[PBEsol+DMFT] Mn2AlB2 (manganese aluminum boride) (space group P4/mbm), Fe_Mn center, 1/12 substitution: largest paramagnetic-state d-shell local moment at long times = 0.888 μB, max. instantaneous d moment = 1.880 μB
[PBEsol+DMFT] Ti2VC2 (titanium vanadium carbide) (space group C2/m): largest paramagnetic-state d-shell local moment at long times = 0.289 μB, max. instantaneous d moment = 1.810 μB, quasiparticle mass enhancement 1/Z = 1.245
[PBEsol+DMFT] CoI3 (cobalt iodide) (space group R-3), nanosheet, number of layers: 1: largest paramagnetic-state d-shell local moment at long times = 0.000 μB, max. instantaneous d moment = 1.285 μB
[PBEsol+DMFT] Y3NiAlS7 (yttrium nickel aluminum sulfide) (space group P63), As_S center (site 3 of 3), 1/14 substitution: largest paramagnetic-state d-shell local moment at long times = 1.551 μB, max. instantaneous d moment = 1.719 μB
[PBEsol+DMFT] HfSe3 (space group P21/m), Co substituting for Se (site 1 of 3), 1 in 24: largest paramagnetic-state d-shell local moment at long times = 1.878 μB, max. instantaneous d moment = 2.013 μB
[PBEsol+DMFT] Co3Se4O10Cl2 (space group C2/m): largest paramagnetic-state d-shell local moment at long times = 2.878 μB, max. instantaneous d moment = 2.902 μB
[PBEsol+DMFT] CaLaFeSnO6 (space group Pc) (remark: not the ground state): largest paramagnetic-state d-shell local moment at long times = 4.699 μB, max. instantaneous d moment = 4.727 μB
[PBEsol+DMFT] intermetallic Fe2Rh2Pt5(010) slab (space group Fmmm), 11.4 Å thin film: largest paramagnetic-state d-shell local moment at long times = 2.840 μB, max. instantaneous d moment = 3.008 μB